{"compound": "bare Rh(111)", "system": "surface Rh atom (bonded to 9 Rh, and to C of the adsorbate; 0.1 Å above the adsorbate-free surface's top heavy atom; one of 2 alike) beside intact adsorbed CF2, coverage 1.01 per nm²", "method": "r²SCAN on r²SCAN+rVV10 geometries", "ground-state QTAIM charge of Rh [e]": 0.04, "Bader charge on Rh in the core-hole state, including the charge of the hole [e]": -0.08}